Simulation summary

HISS gives an O vacancy with added N near the interface of amorphous Al$_{2}$O$_{3}$ on ZnO(11-20) (d$_{int}$ = 0.5 Å (in a-Al$_{2}$O$_{3}$, from interface #1)) (remark: one site in one model; a lower structure may be missing; includes a wider rearrangement of the stack; not checked against measurements) a passivation reaction energy (negative if exothermic) exchanging atoms with N2 molecules (Fermi level at mid-gap of ZnO) of 3.13 eV and a passivation reaction energy (negative if exothermic) from NH3, releasing 3/2 H2 (Fermi level at mid-gap of ZnO) of 4.36 eV.
hybrid DFT (HSE06) predicts that an O vacancy with added N near the interface of amorphous HfO2 on amorphous SiO2 (1.2 Å into the amorphous HfO2 from interface 1) (remark: one site in one model; a nearby site is lower; a lower state of another sort isn't counted; a lower structure may be missing; not checked against measurements) has a passivation reaction energy (negative if exothermic) exchanging atoms with N2 molecules (Fermi level at mid-gap of amorphous HfO2) of 0.30 eV and a passivation reaction energy (negative if exothermic) from NH3, releasing 3/2 H2 (Fermi level at mid-gap of amorphous HfO2) of 1.42 eV.